{"formula": "Gd dopant on the Ga sublattice at the (21-30)-plane 180° domain wall in wurtzite GaN", "case": "an IDB* with a kink every 2½ cells, whose step moves those kinks, charge 0, one defect per 87 Å² of wall", "xc": "r2SCAN+rVV10", "remark": "not checked against measurements", "domain-wall step barrier through the defect, easier direction [eV]": 0.837, "domain-wall step barrier through the defect, harder direction [eV]": 0.854, "highest overall energy barrier for domain-wall motion past the defect in the easier direction [eV]": 1.279, "overall energy barrier for the domain wall to pass the defect, harder direction [eV]": 1.376, "pristine-wall migration barrier for the same area of wall [eV]": 1.138}
{"formula": "Fe in place of Ti paired with a vacancy of O at the 180° domain wall on (100) in tetragonal BaTiO3", "case": "with a and b clamped to SrTiO3, charge +1, defect at (0.5, 0.5, 0.5) and (0.5, 0, 0.5) of the non-polar parent's cell, one defect per 65 Å² of wall, wall moving held flat", "xc": "LDA on r2SCAN+rVV10 geometries", "remark": "not checked against measurements; sensitive to the k-mesh; uncorrected for its images' field, which can attract the wall; may not be converged with the cell's length", "domain-wall step barrier through the defect, easier direction [eV]": 0.249, "domain-wall step barrier through the defect, harder direction [eV]": 0.249, "highest overall energy barrier for domain-wall motion past the defect in the easier direction [eV]": 0.356, "overall energy barrier for the domain wall to pass the defect, harder direction [eV]": 0.356}
{"formula": "a vacancy of O at the 180° domain wall on (010) in polar orthorhombic (Pca21) HfO2", "case": "with the tetragonal pattern kept and the polar layers in register, charge +1, defect at (0.25, 0.25, 0.25) of the non-polar parent's cell, 4-fold O site, one defect per 53 Å² of wall, wall moving with oxygen staying in its cation tetrahedron", "xc": "PBEsol on r2SCAN+rVV10 geometries", "remark": "not checked against measurements; uncorrected for its images' field, which can attract the wall", "domain-wall step barrier through the defect, easier direction [eV]": 0.051, "domain-wall step barrier through the defect, harder direction [eV]": 0.405, "highest overall energy barrier for domain-wall motion past the defect in the easier direction [eV]": 0.679, "overall energy barrier for the domain wall to pass the defect, harder direction [eV]": 0.679}
{"formula": "Yb in place of Ga at the 180° domain wall on (21-30) in wurtzite GaN", "case": "an IDB* with a kink every 2½ cells, whose step moves those kinks, charge 0, one defect per 87 Å² of wall", "xc": "HSE06 on r2SCAN+rVV10 geometries", "remark": "not checked against measurements", "domain-wall step barrier through the defect, easier direction [eV]": 0.880, "domain-wall step barrier through the defect, harder direction [eV]": 0.893, "highest overall energy barrier for domain-wall motion past the defect in the easier direction [eV]": 1.247, "overall energy barrier for the domain wall to pass the defect, harder direction [eV]": 1.323, "pristine-wall migration barrier for the same area of wall [eV]": 1.137}